Calculations on a neutral H interstitial in Sn8Si7C in Cm (48-atom cell, from the pure elements) with DFT-PBEsol yield a ΔEf of 0.87 eV.
Calculations on neutral antisite Ga on the Sn sublattice (Ga_Sn) in intermetallic LaCu2GaSn in #129 (relative to the pure elements, supercell of 30 atoms) with PET-OMAD-S (machine-learned potential) yield a ΔEf of 0.06 eV.
Calculations on a neutral vacancy on the B sublattice (V_B) in lanthanum osmium boride (LaOs2B2) in #70 (relative to the pure elements, supercell of 30 atoms) with MACE-MPA-0 (machine-learned potential) yield a ΔEf of 2.69 eV.
With DFT-HSE06, we obtain for a neutral Mn-on-Co antisite in Co2Mn3O8 in C2/m (26-atom cell, from the pure elements) a ΔEf of -0.83 eV.
With DFT-PBEsol, we obtain for a neutral Cd vacancy in cubic CsCdCl3 in Pm-3m (40-atom cell, from the pure elements) a ΔEf of 4.55 eV.
With DFT (LDA), we obtain for the neutral N interstitial (N_i) in intermetallic Mg8In in #139 (in the magnesium-rich limit, using a cell of 27 atoms) (remark: doubtful: it includes the strain energy of another functional's geometry) a ΔEf of -1.81 eV.
Calculations on a neutral vacancy on the S sublattice (V_S) (next to 3 Mn) in manganese tin sulfide (Mn2SnS6) in #12 (relative to the pure elements, supercell of 27 atoms) with DFT-HSE06 (remark: doubtful: it includes the strain energy of another functional's geometry) yield a ΔEf of 0.19 eV.
With r2SCAN+rVV10, we obtain for a neutral O vacancy in Rb2Cd2OSe2 in C2/m (28-atom cell, from the pure elements) (remark: doubtful: it includes the strain energy of another functional's geometry) a ΔEf of 3.00 eV.
Calculations on a neutral vacancy on the Al sublattice (V_Al) (site 1 of 3) in intermetallic Y2Au3Al4Sn in #115 (relative to the pure elements, supercell of 40 atoms) with DFT-PBEsol yield a ΔEf of 2.36 eV.
With PET-OMat-S (machine-learned potential), we obtain for the neutral H interstitial (H_i) in SnHfSi2O8 in #65 (relative to the pure elements, supercell of 48 atoms) a ΔEf of 0.03 eV.
Calculations on a neutral Ga-on-Mg antisite in Mg2TiGa in P4/mmm (32-atom cell, from the pure elements) with DFT-r2SCAN yield a ΔEf of -0.79 eV.
Calculations on neutral antisite Zn on the La sublattice (Zn_La) in intermetallic BaLa2Zn3 in #123 (relative to the pure elements, supercell of 24 atoms) with DFT-HSE06 (remark: doubtful: it includes the strain energy of another functional's geometry) yield a ΔEf of 1.00 eV.
Calculations on the neutral H interstitial (H_i) in cadmium mercury sulfide (Cd2HgS3) in #186 (relative to the pure elements, supercell of 36 atoms) with mBEEF (remark: doubtful: it includes the strain energy of another functional's geometry) yield a ΔEf of 1.41 eV.
With DFT-HSE06, we obtain for the neutral O interstitial (O_i) in ordered Sn0.125Ge0.125Si0.75 in #156 (relative to the pure elements, supercell of 32 atoms) (remark: doubtful: it includes the strain energy of another functional's geometry) a ΔEf of -2.71 eV.
With DFT-r2SCAN, we obtain for a neutral vacancy on the Zn sublattice (V_Zn) in ordered Cd0.5Zn0.5O in #122 (relative to the pure elements, supercell of 32 atoms) a ΔEf of 6.41 eV.
With r2SCAN+D4, we obtain for a neutral native Ga interstitial (Ga_i) in ordered Ga0.5Al0.5P0.5Sb0.5 in #115 (relative to the pure elements, supercell of 32 atoms) a ΔEf of 2.38 eV.
Calculations on a neutral Sc-on-In antisite (10-fold site) in Sc3Co2In4 in P-6 (27-atom cell, from the pure elements) with SevenNet-0 (machine-learned potential) yield a ΔEf of -0.49 eV.
With mBEEF, we obtain for a neutral vacancy on the Au sublattice (V_Au) (next to 8 Au and 4 Nb) in intermetallic NbAu4Ag in #123 (relative to the pure elements, supercell of 24 atoms) (remark: doubtful: it includes the strain energy of another functional's geometry) a ΔEf of 1.68 eV.
Calculations on a neutral vacancy on the Y sublattice (V_Y) in ZnCuRhY3Mg3 in #143 (relative to the pure elements, supercell of 27 atoms) with r2SCAN+SOC (remark: doubtful: it includes the strain energy of another functional's geometry) yield a ΔEf of 2.88 eV.
With DFT-HSE06, we obtain for a neutral vacancy on the Mn sublattice (V_Mn) (site 1 of 2) in strontium manganese iron oxide (Sr3Mn2FeO9) in #156 (relative to the pure elements, supercell of 45 atoms) (remark: doubtful: it includes the strain energy of another functional's geometry) a ΔEf of 8.41 eV.
Calculations on a neutral vacancy on the Bi sublattice (V_Bi) (site 1 of 3) in bismuth sulfide (Bi5S7) in #12 (in the bismuth-rich limit, using a cell of 36 atoms) with SG4 (remark: doubtful: it includes the strain energy of another functional's geometry) yield a ΔEf of -0.24 eV.
With DFT (LDA), we obtain for a neutral vacancy on the P sublattice (V_P) in AlBNP in #160 (relative to the pure elements, supercell of 64 atoms) (remark: doubtful: it includes the strain energy of another functional's geometry) a ΔEf of 4.69 eV.
Calculations on a neutral vacancy on the C sublattice (V_C) (site 4 of 8) in MoTa4Si3C8 in #156 (relative to the pure elements, supercell of 48 atoms) with DFT-r2SCAN yield a ΔEf of 1.00 eV.
With PET-OMat-S (machine-learned potential), we obtain for a neutral vacancy on the Al sublattice (V_Al) in intermetallic Ag4Zn2Al in #65 (relative to the pure elements, supercell of 28 atoms) (remark: doubtful) a ΔEf of 0.99 eV.